DFT results

compound	space group	case	functional	DOS near E$_{F}$ (about ±0.4 eV) [states/eV per atom]
Hf$_{4}$CuP	P4/mcc	Pd$_\text{Cu}$, sublattice concentration 1/4	HSE12s	0.654